Computed values

Calculations on a neutral missing W atom (V_W) in tetragonal Nb-W-Mo compound NbW5Mo4 in #123 (site 1d at 0.5 0.5 0.5, W-rich) with r²SCAN yield a defect formation energy of 3.2 eV.
With r2SCAN+rVV10, we obtain for a neutral missing N atom (V_N) in inverse perovskite La3InN (N-rich) a defect formation energy of 4.2 eV.
Calculations on a neutral missing Si atom (V_Si) in beta-Si3N4 (Si-rich) with r²SCAN yield a defect formation energy of 11.9 eV.
Calculations on a neutral missing Ti atom (V_Ti) in hexagonal Ti2AlN (titanium aluminum nitride) in #194 (Ti-rich) with r²SCAN yield a defect formation energy of 3.6 eV.
With r²SCAN, we obtain for a neutral missing Al atom (V_Al) in spinel ZnAl2S4 (Al-rich) a defect formation energy of 6.8 eV.
With r²SCAN, we obtain for a neutral Sc vacancy in half-Heusler ScNiSb in F-43m (Sc-rich) a defect formation energy of 3.5 eV.
Calculations on a neutral missing Cu atom (V_Cu) in triclinic CuPtF6 (copper platinum fluoride) in #2 (site 1a at 0 0 0, Cu-rich) with r²SCAN yield a defect formation energy of 4.5 eV.
Calculations on a neutral Cu vacancy in triclinic CuWO4 in P-1 (Cu-rich) with r²SCAN yield a defect formation energy of 3.5 eV.
With r²SCAN, we obtain for a neutral missing Pt atom (V_Pt) in sperrylite (PtAs2) (Pt-rich) a defect formation energy of 5.2 eV.
Calculations on a neutral missing Ba atom (V_Ba) in tetragonal BaMgGe (barium magnesium germanide) in #129 (Ba-rich) with r²SCAN yield a defect formation energy of 2.3 eV.
Calculations on a neutral missing Ce atom (V_Ce) in triclinic CeHf7O16 (cerium hafnium oxide) in #1 (Ce-rich) with r²SCAN yield a defect formation energy of 14.8 eV.
Calculations on a neutral missing Au atom (V_Au) in tetragonal Y-Ru-Au compound Y4Ru3Au in #123 (Au-rich) with r²SCAN yield a defect formation energy of 1.8 eV.
With r²SCAN, we obtain for a neutral missing Ir atom (V_Ir) in orthorhombic Ir-In compound IrIn3 in #62 (Ir-rich) a defect formation energy of 1.4 eV.
Calculations on a neutral missing Ge atom (V_Ge) in orthorhombic Ca2Ge (calcium germanide) in #62 (Ge-rich) with r²SCAN yield a defect formation energy of 3.2 eV.
With r²SCAN, we obtain for a neutral missing Ca atom (V_Ca) in monoclinic CaB6O10 in #14 (Ca-rich) a defect formation energy of 12.1 eV.
With r²SCAN, we obtain for a neutral missing La atom (V_La) in hexagonal LaInO3 (lanthanum indium oxide) in #185 (site 2a at 0 0 0, La-rich) a defect formation energy of 13.9 eV.